Computed values

Compound	Symmetry	System	Method	Result
CIPS (InCuP2S6)	Cc, monoclinic	-	perturbation theory (r²SCAN)	high-frequency dielectric constant ε_∞ used in the AMSET calculation 6.4
kesterite SnBeCu2S4	-	(101) facet	r²SCAN	surface formation energy 0.53 J/m2